Computed values

Compound; Symmetry; Case; Method; Result
Cu4Ge2S3Se3; Pm; -; r2SCAN; "DOS within ~0.4 eV of EF 0.601 states/eV per atom; energy relative to the Pmm2 ordering with 56% unlike pairs 127.2 meV/atom"
AlC2Cr2Ti; P63/mmc; uniaxial [0001] strain of +1%; r2SCAN; "DOS within ~0.4 eV of EF 0.510 states/eV per atom; spin polarisation in the vicinity of the Fermi level 30.15 %; highest spin moment of any atom 1.552 Bohr magnetons"